PET-OMAD-S (machine-learned potential) gives Si5 Sn1 [#119] (remark: without LO-TO splitting) an ω$_{max}$(Γ) of 472 cm⁻¹.